Calculated properties

* tetragonal RhAl2In (space group I-4m2, #119): HISS density of states within about 0.2 eV of the Fermi level 0.396 states/eV per atom, mean Fermi velocity 4.487 10⁵ m/s
* monoclinic Pb2Zn2STe3 (space group Pm, #6): DFT-PBEsol bulk modulus 40 GPa
* cubic MgNi3S4 (space group P-43m, #215), +4.5% [001]/[110] shear strain: DFT-PBEsol density of states within about 0.2 eV of the Fermi level 0.825 states/eV per atom, energy relative to the unstrained cell 2.266 meV/atom, shear stress 0.965 GPa
* trigonal Pb6STe5 (space group P-3m1, #164): HISS+SOC calculated band gap 0.24 eV